Computed values

1. Ag5Sn (P-62m): optB88-vdW (remark: doubtful: it includes the strain energy of another functional's geometry) heat of formation 0.00 eV atom⁻¹
2. Sc2InAlN4 (R-3m), +1.5% biaxial strain in the (0001) plane, other dimensions held: PET-OMAD-S (machine-learned potential) energy relative to the unstrained structure 7.461 meV/atom, average in-plane stress (tensile positive) 7.160 GPa
3. monoclinic Mg4ZnCdSe6 (C2/m): LDA volume per atom 19.8 Å³/atom
4. triclinic RbAlBr6 (P1): HSE06 lowest zone-center optical phonon frequency (negative if imaginary) 13.00 1/cm
5. wolframite-type ScTaO4 (P2/c): r2SCAN (remark: without LO-TO splitting) highest optical phonon frequency at Γ 831 1/cm
6. monoclinic ZrPtSe2Te2 (Cm): SCAN+rVV10 calculated E_gap 0.00 eV
7. RhCu2Mg3 (P4/mmm): MACE-MPA-0 (machine-learned potential) (remark: without LO-TO splitting) highest optical phonon frequency at Γ 276 1/cm
8. tetragonal Ba2Mg2P2O (I4/mmm): r2SCAN harmonic mean of the directional hole effective masses 0.692 m_e
9. orthorhombic PtPd2 (Cmcm): r²SCAN-L volume per atom 15.4 Å³/atom
10. Y3NiLi2Al3 (P-62m): r2SCAN calculated E_gap 0.00 eV
11. trigonal Mn2PtNi9 (P-3m1): AM05 (remark: doubtful: it includes the strain energy of another functional's geometry) mixing enthalpy with respect to Pm-3m MnNi3 and Pm-3m PtNi3 14.61 meV/atom
12. rhombohedral InGa4P3As2 (R3m), +1.5% uniaxial strain along [11-20], other dimensions held: r2SCAN lowest zone-center optical phonon frequency (negative if imaginary) 45.36 1/cm